DFT results

We ran r2SCAN ΔSCF on r2SCAN+rVV10 geometries on a surface Ga atom (bonded to 4 O, and to N of the adsorbate; 1.1 Å below the adsorbate-free surface's top heavy atom) beside the adsorbed product of the step O-In(NMe2)2* + H2O → O-In(NMe2)(OH)* + HNMe2 (earlier: In(NMe2)3 monomer binds at O-H and loses NMe2 as HNMe2) on OH-terminated amorphous InGaZnO4 (6.9 OH nm⁻²) (at a coverage of 0.86/nm²) (remark: its lab check passed, but had no case like this; one small patch, and a learned potential made the glass; the surface is metastable, as it has a lower form; its calibration, in a metal, may not carry over; the product may have lower forms) and found that its core-level Ga 2p3/2 binding energy (from the vacuum level of the adsorbate-free surface, calibrated to one measured line) is 1121.87 eV.